* monoclinic Cu₄MnTe₄(100) surface (space group C2/m, no. 12): DFT-r2SCAN surface energy 0.07 J/m2
* TiNbC (space group P3m1), (0001) surface: DFT-r2SCAN surface energy 2.20 J/m2
* Zn18IrW17N36 (space group P1), (01-1) surface: DFT-r2SCAN surface energy 1.75 J/m2
* tetragonal AgAlSe₄Si(301) surface (space group I4̄, no. 82): r2SCAN+rVV10 surface energy 0.61 J/m2
* Y4O4S3 (space group Amm2), (100) surface: DFT-r2SCAN surface energy 1.07 J/m2
* orthorhombic AgCrHfS₄(110) surface (space group Imma, no. 74): DFT-r2SCAN surface energy 0.63 J/m2
* hexagonal Ag₂YZn₃(112̄2) surface (space group P6/mmm, no. 191): DFT-r2SCAN surface energy 1.29 J/m2
* MgCdGe2P4 (space group I-4), (121) surface: DFT-r2SCAN surface energy 0.86 J/m2
* tetragonal Ce₃GeO₈(112) surface (space group I4̄2m, no. 121): DFT-r2SCAN surface energy 1.03 J/m2
* tetragonal Al₁₁O₂₄Se₂Sr₈Tl(111) surface (space group P4̄, no. 81): DFT-r2SCAN (remark: may be polar) surface energy 1.19 J/m2
* cubic (NH₄)₂PtCl₆ (ammonium chloroplatinate) (space group Fm3̄m, no. 225), (110) surface plane: r2SCAN+rVV10 (remark: perhaps lowered by a distortion) surface energy 0.23 J/m2
* rhombohedral BaK₃Pt₈(0001) surface (space group R3m, no. 160): DFT-r2SCAN surface energy 0.90 J/m2
* hexagonal GeN₂Sc₃(101̄0) surface (space group P6₃/mmc, no. 194): DFT-r2SCAN surface energy 1.38 J/m2
* orthorhombic MoNb(010) surface (space group Cmmm, no. 65): DFT-r2SCAN surface energy 2.62 J/m2
* rhombohedral ZnInGaO₄ (indium gallium zinc oxide) (space group R3m, no. 160), (112̄0) surface plane: DFT-r2SCAN surface energy 1.25 J/m2
* hexagonal GdInMg(213̄1) surface (space group P6̄2m, no. 189): DFT-r2SCAN surface energy 1.09 J/m2
* trigonal Ge₂O₆Zr(101̄2) surface (space group P3̄1m, no. 162): DFT-r2SCAN surface energy 1.38 J/m2
* cubic HfPd₃(111) surface (space group Pm3̄m, no. 221): DFT-r2SCAN surface energy 1.68 J/m2
* BiPdTe (space group P213), (201) surface: r2SCAN+rVV10 surface energy 0.74 J/m2
* monoclinic CaGeO₃ (calcium metagermanate) (space group C2/c, no. 15), (110) surface plane: DFT-r2SCAN surface energy 0.84 J/m2
* orthorhombic LiMo₂O₄(111̄) surface (space group Imma, no. 74): r2SCAN+U+rVV10 surface energy 1.42 J/m2
* orthorhombic calcium zirconium oxide(100) surface: r2SCAN+rVV10 surface energy 1.58 J/m2
* BaCuSeF (space group P4/nmm), (102) surface: DFT-r2SCAN surface energy 0.43 J/m2
* hexagonal Ga₃Ta₂Zr₃(0001) surface (space group P6₃/mcm, no. 193): DFT-r2SCAN surface energy 2.30 J/m2